Simulation summary

- sanguite (KCuCl3): HSE (remark: not the ground state) calculated energy gap 2.7 eV
- PdCuZn2 (P4/mmm), neutral Cu-on-Zn antisite, 32-atom cell, from the pure elements: OFR2 (remark: doubtful: it includes the strain energy of another functional's geometry) formation energy 0.3 eV
- Rh2P2SeS (No. 4): GGA-PBEsol (remark: doubtful) electron effective mass m* 1.07 m0
- Ba4SrAu (No. 11): r²SCAN separation of the closest pair of atoms 3.269 Å
- Mg5TiIr6 (No. 71), (001) surface, slab thickness = 6.5 Å: GGA-PBEsol workfunction 4.4 eV
- FeRh4Si2 (No. 166), (0001) surface, slab thickness = 6.6 Å: PET-OMat-S (machine-learned potential) surface formation energy 1.7 J/m^2
- Zr4CuNi (No. 97): HISS density of electronic states g(E) within roughly 0.4 eV on either side of the Fermi level 0.782 states/eV per atom
- half-Heusler NbCoGe, neutral Co_i center, relative to the pure elements, supercell of 48 atoms: r2SCAN+rVV10 formation energy 1.5 eV
- plumboselite (Pb3SeO5) (Cmc21), Te substituting for Se, 1 in 4: r2SCAN+rVV10 calculated maximum bandgap in the neighbourhood of the Fermi energy 2.897 eV, calculated HOMO-LUMO gap 2.897 eV
- LaPtPdAl2 (No. 129), (100) surface, slab thickness = 8.7 Å: TM density of electronic states g(E) within roughly 0.2 eV on either side of the Fermi level 0.722 states/eV per atom
- TaVO5 (Pnma), Ge substituting for Ta, 1 in 4: r2SCAN+rVV10 substitution energy 7.3 eV
- Zr8C4O3 (C2/m): HSE12s+SOC density of electronic states g(E) within roughly 0.4 eV on either side of the Fermi level 0.290 states/eV per atom
- Y4AsTe3 (No. 65), neutral N_i center, 32-atom simulation cell: GGA-PBEsol density of electronic states g(E) within roughly 0.4 eV on either side of the Fermi level 0.380 states/eV per atom
- CdS (No. 160), (11-20) surface, slab thickness = 8.2 Å: HSE nearest-neighbor distance averaged over all atoms 2.479 Å, film thickness (nucleus to nucleus) 6.566 Å, separation of the closest pair of atoms 2.449 Å
- WHfTiS6 (P312): HSE calculated energy gap 0.0 eV
- Ca2Bi2O7 (Imma), As substituting for Bi (site 1 of 2), 1 in 8: r2SCAN+D3(BJ) substitution energy -1.2 eV
- FePd5Cu6 (No. 71): WC magnetic moment 0.3 μB per atom
- Mg2La3In4 (No. 12), (010) surface, slab thickness = 9.9 Å: r²SCAN workfunction 3.5 eV
- TiTa2W8, (001) film, about 14 Å thick (on the ordered crystal's own axes), with Mo for the outermost W: WC density of electronic states g(E) within roughly 0.2 eV on either side of the Fermi level 0.771 states/eV per atom
- Sr2Pt4Zn3Al (No. 115): revTPSS ΔH_f -0.6 eV/atom
- BaMgCu2 (No. 166), (11-20) surface, slab thickness = 4.5 Å: GGA-PBEsol workfunction 3.1 eV
- Cd4HgS4Se (No. 8): r2SCAN+rVV10 orientationally averaged effective hole mass (harmonic average) 0.280 m0
- Y3Ge2 (No. 127): r²SCAN ΔH_f -0.9 eV/atom
- Au3CuIn2Sn6 (No. 164), (10-10) surface, slab thickness = 7.6 Å: HSE (remark: doubtful: it includes the strain energy of another functional's geometry) surface formation energy 0.5 J/m^2
- Sn4GeSSe9 (No. 8), two-dimensional (2D) nanosheet, 2-layer slab: PET-MAD-S 1.6+D3(BJ) (machine-learned potential) cleaving energy 0.3 J/m^2
- B2 PdAl (Pm-3m), Sb substituting for Pd, 1 in 16: MS-PBEl (remark: doubtful: it includes the strain energy of another functional's geometry) substitution energy 3.5 eV
- ordered CdS0.6Se0.4 (No. 5), Cu_Cd center (site 1 of 3), 1/15 substitution: r2SCAN+D3(BJ) total magnetic moment per cell 1 μ_B, largest on-site spin moment 0.373 μ_B
- TeO3 (P6322), neutral H interstitial, 48-atom cell, O-rich: revTPSS (remark: doubtful: it includes the strain energy of another functional's geometry) formation energy -0.8 eV
- Ba2Au5Ga (No. 107): GGA-PBEsol density of electronic states g(E) within roughly 0.2 eV on either side of the Fermi level 0.387 states/eV per atom
- A15 V3Pd (Pm-3n), Ga substituting for Pd, 25% Ga: DFT-LDA density of electronic states g(E) within roughly 0.4 eV on either side of the Fermi level 1.166 states/eV per atom
- Ti4CuNi (No. 123): PET-OMat-S (machine-learned potential) elastic stiffness constant C44 82.22 GPa, Poisson's ratio (Voigt–Reuss–Hill average) 0.317, v_L (polycrystal) 5.861 km s⁻¹, transverse elastic wave velocity in the polycrystal 3.033 km s⁻¹, Debye temperature from elastic wave velocities 409.4 K
- Mg3Zn5S5Se3 (No. 6), Cl_Se center (site 3 of 3), 1/6 substitution: HSE substitution energy 1.6 eV